First-principles data

1. amorphous InGaZnO4 cooled from the melt at 3 K/ps, Zn atom (neighbours O at 1.93, 1.97, 2.07 and 2.13 Å; nearest metal Ga at 2.91 Å), defect-free, quenched sample 1: HSE06 ΔSCF on r2SCAN geometries (remark: not checked against measurements; a learned potential made the glass) core-electron binding energy shift ΔCEBE of Zn 2p from the Zn mean in the defect-free film 0.35 eV